Calculations on the (11-20) facet of rhombohedral GdRbS2 [R-3m, no. 166] (4.1 Å film) with GGA-PBEsol yield a mean nearest-neighbor separation of 2.769 Å, a film thickness (nucleus to nucleus) of 2.503 Å and a shortest nearest-neighbor distance of 2.588 Å. With GGA-PBEsol, we obtain for tin substituting for aluminum (site 2 of 2) in monoclinic Al3AgNa2O6 [C2/m, no. 12] (1 in 12) a calculated largest spacing between adjacent energy levels near the Fermi level of 1.833 eV and a calculated energy gap between occupied and unoccupied states of 0.000 eV. Calculations on Cd4ZnS3Se2 [Imm2] with PET-OMAD-S (machine-learned potential) yield a G_VRH of 18.70 GPa, a Young's modulus (Voigt–Reuss–Hill average) of 50.68 GPa, a ν (Hill average) of 0.355, a polycrystalline longitudinal sound velocity of 4.017 km s⁻¹, a shear sound speed (polycrystalline) of 1.903 km s⁻¹ and a Debye temperature from elastic constants of 218.8 K. With GGA-PBE, we obtain for the (111) surface of L12 Ni3Mn [Pm-3m] (4.0 Å film) a work function Φ of 4.75 eV. Calculations on the (010) facet of orthorhombic HfSiO4 [Cmmm, no. 65] (16.4 Å film) with r2SCAN meta-GGA yield a mean nearest-neighbor separation of 1.842 Å, a film thickness (nucleus to nucleus) of 15.45 Å and a shortest nearest-neighbor distance of 1.737 Å. With r2SCAN+D3(BJ), we obtain for a neutral missing nitrogen atom in AlN (under +1% of biaxial strain in the (0001) plane, 36-atom cell, Al-rich) (remark: doubtful: it includes the strain energy of another functional's geometry) a formation energy of 3.52 eV. Calculations on the (010) facet of monoclinic Mo3WTa [Cm, no. 8] (8.9 Å film) with GGA-PBEsol yield a surface energy of 3.19 J/m^2. With rSCAN, we obtain for a 2D form of ordered Ba0.5Sr0.5Bi2O4 a calculated bandgap of 3.17 eV. Calculations on cubic ordered Sn0.125Si0.875 [P-43m, no. 215] with r2SCAN meta-GGA yield a calculated largest spacing between adjacent energy levels near the Fermi level of 0.392 eV and a calculated energy gap between occupied and unoccupied states of 0.392 eV. With GGA-PBEsol, we obtain for tetragonal ordered EuSe0.5S0.5 [P4/mmm, no. 123] a max. atomic spin moment m_s of 6.554 μB and an energy relative to the composition-weighted average of EuS and EuSe in their Fm-3m forms of 18.82 meV/atom. Calculations on monoclinic SnTiO4 [P21/c, no. 14] with rigid-ion Morse (force field) yield a volume per atom of 10.5 Å³ per atom. With GGA-PBEsol, we obtain for monoclinic In2ScYN4 [C2/m, no. 12] a G_VRH of 95.99 GPa, a Young's modulus (Voigt–Reuss–Hill average) of 244.8 GPa, a ν (Hill average) of 0.275, a polycrystalline longitudinal sound velocity of 6.701 km s⁻¹ and a shear sound speed (polycrystalline) of 3.734 km s⁻¹. With GGA-PBE, we obtain for phosphorus substituting for carbon (next to 1 Si and 3 V) in trigonal VSiC2 [P3m1, no. 156] (12.5% P) a lattice constant a of 3.155 Å, a cell length c of 5.482 Å, a ⟨d⟩ from the doped site to its 4 NNs of 2.271 Å and a per-atom volume change ΔV/V_0 of 6.091 %. Experimentally, bulk RbBr (rocksalt, Fm-3m) has a band gap of 7.4 eV. Calculations on the (110) facet of CsCl-type RbBr (11.5 Å film) with GGA-PBEsol yield a calculated bandgap of 3.70 eV. With GGA-PBE, we obtain for neutral lithium at an interstitial site in tetragonal Ga2S2Te [I41md, no. 109] (30-atom cell, from the pure elements) a formation energy of -0.35 eV. Calculations on orthorhombic CrTiSi2 [Imm2, no. 44] with GGA-PBEsol yield a formation energy per atom of -0.38 eV per atom. With GGA-PBE, we obtain for a 2D form of VHfS4 a density of states N(E) averaged over approximately E_F ± 0.4 eV of 0.428 states/eV per atom, a spin polarisation near the Fermi level of 84.40 % and a max. atomic spin moment m_s of 1.016 μB. Calculations on rhombohedral ordered Cd0.5Zn0.5GeO3 [R3, no. 146] with GGA-PBE yield a Debye temperature from elastic constants of 391.1 K. With GGA-PBEsol, we obtain for a 2D form of SnZrS2Te2 a lattice constant a of 3.705 Å, a cell parameter along the b axis of 6.873 Å, a mean nearest-neighbor separation of 2.684 Å, a height difference Δz between the highest and lowest atoms of 3.780 Å and an average distance from Te to its 3 nearest neighbors of 2.913 Å. With GGA-PBEsol, we obtain for the (10-10) facet of C14 Al2Zr (13.7 Å film) a density of states N(E) averaged over approximately E_F ± 0.2 eV of 0.502 states/eV per atom. Calculations on monoclinic Ga2HgSe4 [C2, no. 5] with PET-OMat-S (machine-learned potential) yield a volume per atom of 27.2 Å³ per atom. Calculations on triclinic ordered RbAuI1.5Cl1.5 [P1, no. 1] with revTPSS yield an electron effective mass of 0.15 m₀. With GGA-PBEsol, we obtain for the (010) facet of monoclinic ordered Hf0.5Ti0.5Se2 [Pc, no. 7] (6.5 Å film) a surface energy of 0.40 J/m^2. Calculations on germanium substituting for gallium (site 1 of 2) in trigonal Al3Ga2InN6 [P3m1, no. 156] (1 in 6) with AM05 (remark: doubtful: it includes the strain energy of another functional's geometry) yield a ΔE_sub of 1.92 eV. Calculations on a 2D form of rhombohedral WS2 (5 layers) with DFT-LDA yield an energy of cleavage of 0.30 J/m^2. With MACE-MPA-0 (machine-learned potential), we obtain for Cd substituting for In in InAs [R-3m] (under +0.8% of biaxial strain in the (111) plane, 1 in 16) a ΔE_sub of 0.31 eV. Calculations on orthorhombic SnSi2CGe2 [Imm2, no. 44] with PET-OMat-S (machine-learned potential) yield a G_VRH of 41.10 GPa and a Young's modulus (Voigt–Reuss–Hill average) of 105.4 GPa. Calculations on rhombohedral ordered GeSe0.25S0.75 [R3m, no. 160] with rev-vdW-DF2 yield a m_h* (harmonic average over directions) of 0.189 m₀ and an energy relative to the composition-weighted average of GeSe and GeS in their R3m forms of 6.243 meV/atom. Calculations on the (11-20) surface of In2GaAl2P5 [R3m] (8.0 Å film) with PET-MAD-S 1.6 (machine-learned potential) yield a surface energy of 0.80 J/m^2. With GGA-PBEsol, we obtain for hexagonal TaSiC2 [P63mc, no. 186] a single-crystal elastic constant C33 of 350.2 GPa and a single-crystal elastic constant C44 of 70.49 GPa. Calculations on the (101) facet of tetragonal Bi2O2Se [I4/mmm, no. 139] (11.1 Å film) with PBE+D3(BJ) (remark: doubtful: it includes the strain energy of another functional's geometry) yield a surface energy of 0.84 J/m^2. With GGA-PBE, we obtain for the (100) surface of Au4N3F3 [C2] (17.9 Å film) a surface energy of 0.13 J/m^2.